N on Si's site with added H near the interface of Si2N2O on Si(001), 3.9 Å into the Si from interface 1 by HSE06 (remark: one site in one model; this method missed its lab check) → isotropic HFCC (29Si) of the atom with the largest spin population, charge state +1 -251.7 MHz
orthorhombic RhSi (space group Pnma, No. 62), C at a vacancy trap on the Rh sublattice, C with 4 Si and 1 Rh neighbors, host Si shifted off the regular lattice positions by r2SCAN → ħω_min of the three C normal modes (frozen host) 57 meV, C LVM energy (middle of 3 modes, fixed host) 81 meV, energy of the highest of the three local vibrational modes of C in a frozen host lattice 99 meV
diffusion of the interstitial C along the coincidence interface of IrAl(110) with O-terminated α-quartz SiO2(0001), 10:6 coincidence cell, rotation angle 0°, SiO2 strained by 1.4% and -0.6% by PBEsol (remark: the same calculation in r2SCAN missed its lab check; an idealized interface) → segregation energy relative to the same defect in bulk IrAl (negative = favourable) -4.61 eV
SiH3Cl adsorbed on Si-terminated TaSi2(10-12) precovered with 11.8 Si per nm², 1.53 nm² cell by rev-vdW-DF2 (remark: this method missed its lab check on clean surfaces) → adsorption energy E_ads (negative = bound) -0.43 eV
reaction in which HF2⁻, accompanied by NH4⁺, splits the Si–N bond of the silicon nitride model fragment Si(NHSiH3)F2-NHSiH3 in an aqueous medium, with 3 extra water molecules treated explicitly, 1 mol L⁻¹ preassembled etchant, via an associative pathway by ωB97M-V/C-PCM//B3LYP-D4 (remark: this method missed its lab check; ωB97M-V's Si-N barriers are far below those from measured etch rates) → ΔG‡ at 25 °C (maximum rise in G from the reactants or any prior minimum) 38.4 kJ/mol, base-10 logarithm of the per-bond Eyring rate in s⁻¹ at 25 °C and a pre-associated etchant concentration of 1 mol L⁻¹ 6.1
AgCl(100), reaction Ag* + Cl* + DME(g) → Ag vacancy + AgCl(DME)(g) (DME = 1,2-dimethoxyethane) at a top Ag atom (originally bonded to 4 Cl), 1.81 nm² cell by r2SCAN+rVV10 (remark: not checked against measurements; the whole slab distorted, so it may not be the real surface) → ΔE_overall per atom removed 1.83 eV
Ta(NH2)I4* → TaI4* + NH2* on the N-terminated ε-TaN(10-11) surface by optB88-vdW//rev-vdW-DF2 (remark: this method puts whole depositions too far uphill) → Δ_rE for separately adsorbed species -0.53 eV
(2×1)-reconstructed Si0.5Ge0.5(100) with each dimer atom capped by a single Cl, surface Cl atom (bonded to Si of the adsorbate; 2.4 Å above the adsorbate-free surface's top heavy atom) beside reacted trisilylamine (split into ClH8NSi3 (with Cl from the slab, with no bond to the surface) and H (on Ge)), surface coverage 0.82 nm⁻² by r2SCAN on r2SCAN+rVV10 geometries (remark: one random arrangement of the alloy; other products may be lower) → initial-state Bader charge of Cl (no core hole) -0.77 e, q_Bader(Cl) with the core hole (hole charge included) 0.01 e
5-layer stack of H-MoTe2 in AbA CaC AbA BcB CaC stacking, stacking written from the bottom layer up, anion sites capitalized by HSE06 on r2SCAN+rVV10 geometries (remark: not checked against measurements) → E_CBM(0.60 Γ→K) − E_vac (top side) -3.914 eV, fraction of the CBM state localized on layer 1 from the bottom 14 %, fraction of the CBM state localized on layer 2 from the bottom 43 %, fraction of the CBM state localized on layer 3 from the bottom 30 %, fraction of the CBM state localized on layer 4 from the bottom 11 %, fraction of the CBM state localized on layer 5 from the bottom 2 %
non-crystalline In–Ga–Zn oxide with [In]:[Ga]:[Zn] = 2:3:1, O atom (bonded to 3 Ga; to 3 Ga and 1 Zn without the defect; 3.69 Å from the defect) at interstitial H (charge -1; as H on metal; nearest metals Ga at 1.9 Å, In at 1.9 Å, Ga at 3.0 Å, Ga at 3.2 Å and Ga at 3.3 Å) by HSE06 on r2SCAN geometries (remark: such values missed their lab check; a learned potential made the glass; usually not the lowest form at this charge) → electric quadrupole coupling constant C_Q of the O-17 nucleus 4.66 MHz
heavily doped AlAs (F-43m) with 3.12% substitution of Al by Si ([Si] = 6.8×10²⁰ cm⁻³), regularly spaced neutral dopants, constrained to the pristine r2SCAN cell, no SO coupling by TASK on r2SCAN geometries (remark: not checked against measurements) → energy shift of the top of the valence band on doping, with the cores of the host atoms lined up -0.030 eV, spectral weight P_Km(k) of the valence band edge state 99 %, Si character of the VBM 0.3 %, CBM energy of the doped crystal relative to the pristine CBM, after alignment at the host cores -0.096 eV, unfolded spectral weight of the conduction band minimum 98 %, Si character of the CBM 5.3 %
protonolysis reaction Ta(CH3)3Cl2(g) + HI(g) → Ta(CH3)2Cl2I(g) + CH4(g) by ωB97X-D3(BJ) → ΔS_r(T = 298 K, P = 1 bar) -8.9 J/(mol K), reaction zero-point energy change ΔE_ZPE 13.9 kJ/mol
the reaction Sc(N(CH3)2)* → Sc* + N(CH3)2* on Sc/Si-terminated ScSi(010) (axes c < a < b) by RPBE//rev-vdW-DF2 (remark: this method puts whole depositions too far uphill) → Δ_rE for separately adsorbed species 0.81 eV
hydroxylated m-HfO2(-111) with 2.3 terminal and 2.3 bridging OH groups per nm², gain peak (mostly the Mo-O stretch of O bonded to Mo) in the infrared difference spectrum (after less before, reacting groups only, field normal to the surface, 20 cm-1 line width) of the step O-H* + O-MoO2Cl* → (O)2MoO2* + HCl (earlier: MoO2Cl2 binds at O-H and loses Cl as HCl), lateral cell size 1.3 nm² by r2SCAN+rVV10 (remark: such values missed their lab check in r2SCAN+rVV10; other bonds also changed, which the equation doesn't show; the product may have lower forms) → harmonic vibrational wavenumber ν̃ 1016 cm⁻¹
a free-standing (001) film of 6 cation layers cut from polar orthorhombic (Pca21) Hf0.5Zr0.5O2, polar axis c, Hf and Zr in alternate planes, with 3 H2O taken up on each face per 26 Å² cell, faces named by its polarization as cut by PBEsol on r2SCAN+rVV10 geometries (remark: not checked against measurements; the film left that phase as it relaxed, and what it became depends on the search) → surface excess energy per unit area relative to the parent crystal and gaseous H2O at 0 K, averaged over both sides -0.613 J/m², energy with respect to the bulk monoclinic (P21/c) phase and isolated H2O at 0 K -112.9 meV per cation
ZB GaAs, v_As-Zn_Ga, charge -1, spin 1/2, about Cs symmetry, nucleus: Ga with 4 As at 2.45 to 2.46 Å, 4.15 Å from the atom with the most spin by DD-PBE0 on HSE06 geometries (remark: this charge is never the stable one) → net spin within the atom's Voronoi cell 0.025 electrons
hexagonal NbSi2 (space group P6_222, No. 180), zinc diffusing by the vacancy mechanism, occupying the Si lattice site, associated with a missing Si atom by r2SCAN (remark: this method missed its lab check) → activation energy of diffusion at a fixed vacancy concentration 0.83 eV
HI* dissociation into H* and I* on CH2CHCH2-covered Mo(110) (CH2CHCH2 coverage 2.7 nm⁻²), simulation cell of 1.12 nm² in the surface plane by harmonic transition-state theory on rev-vdW-DF2 (remark: this method missed its lab check on clean surfaces' barriers; any barrier to entering the layer is left out) → log10 of the reactive sticking coefficient at 300 °C, neglecting site blocking by the layer 0.0
(0001)-oriented beta-Si3N4 with surface concentrations of 6.0 NH2/nm2 and 6.0 NH/nm2, reaction Al-N-H* + Ti(NMe2)4 → Al-N-Ti(NMe2)3* + HNMe2 (next cycle's ligand exchange; following N-H* + AlMe3 → N-AlMe2* + CH4 and then N-AlMe2* + NH3 → N-AlMe(NH2)* + CH4 and then N-AlMe(NH2)* + NH3 → N-Al(NH2)2* + CH4; the grafted Al is bonded to one N and two NH2 of the surface), periodic cell with a 1.50 nm² cross section by r2SCAN+rVV10 → zero-point vibrational energy (ZPVE) correction to the barrier from the adsorbed state -0.10 eV, ΔE_ZPE of the TS, referenced to infinitely separated reactants -0.09 eV, change in zero-point energy upon adsorption, before any reaction 0.01 eV, ΔZPE (separated reactants → separated products) 0.01 eV
amorphous ternary oxide containing gallium and zinc in a mole ratio of 5 to 1, O atom (bonded to 2 Ga and 1 Zn; 2.78 Å from the defect) at an O vacancy (charge +2; the missing O was bonded to 2 Ga and 1 Zn; nearest metals Ga at 2.1 Å, Ga at 2.5 Å, Zn at 2.6 Å, Ga at 2.9 Å and Ga at 3.3 Å) by r2SCAN (remark: such values missed their lab check; a learned potential made the glass; includes a lasting rearrangement of the glass) → electric quadrupole coupling constant C_Q of the O-17 nucleus 4.91 MHz, EFG asymmetry parameter η 0.17
Ir(111), with a quarter layer of O in fcc hollows (2×2), C atom (bonded to H, 2 C and Ir; C-C 1.45 to 1.53 Å, C-Ir 2.17 Å) of intact adsorbed (1,3-cyclohexadiene)(methylcyclopentadienyl)iridium, coverage 0.98 per nm² by r2SCAN ΔSCF on r2SCAN+rVV10 geometries (remark: its lab check passed, but had no case like this; partly dissociated, with a bond stretched by over 18%; a bond of the surface opens) → C 1s core-level binding energy relative to E_F (calibrated against one experimental peak) 283.40 eV
α-cristobalite SiO2(101) with 4.9 single silanols per nm², etch step (*CH2)SiF3 + HF(g) + NH3(g) → *CH3 + NH3(g) + SiF4(g) (HF breaking the last Si-C back bond, with NH3 as the proton's relay), 1.63 nm² cell by RPBE//r2SCAN+rVV10 (remark: r2SCAN+rVV10 missed its lab check on barriers; a barrierless path may exist; a higher saddle may lie on the way; the saddle covers only a later part of the step) → transition state energy E_TS referenced to the free reactants 0.62 eV
amorphous Ga-Zn oxide (Ga:Zn = 1:1), O atom (neighbours Ga at 1.84 Å (which has 3 O), Ga at 1.88 Å (4 O), Zn at 2.01 Å (3 O); 2.56 Å from the defect) at an O vacancy holding one H (charge 0; as H on metal; the missing O was bonded to 2 Ga and 2 Zn; nearest metals Zn at 1.8 Å, Ga at 2.1 Å, Zn at 2.6 Å, Ga at 2.8 Å and Zn at 3.1 Å) by LAK on r2SCAN geometries (remark: a learned potential made the glass; it may ionize in a larger cell; this form is never the stable one in HSE06) → s-orbital spin population in the atom's PAW sphere 0.008 electrons, p component of the local spin magnetization in the PAW sphere 0.047 electrons
C-substituted InAlP2 (P-4m2, 12.5% of the In sublattice, dopant concentration 1.4×10²¹ cm⁻³), ordered alloy host, neutral dopants in a periodic supercell, lattice fixed at undoped r2SCAN values, C_s site, without spin-orbit coupling by HSE06 on r2SCAN geometries (remark: not checked against measurements; another form is close in energy, and other methods may prefer it) → net magnetisation per impurity atom 1 μ_B, on-site magnetic moment of carbon 0.35 μ_B, magnetic moment on the atoms neighboring C 0.05 μ_B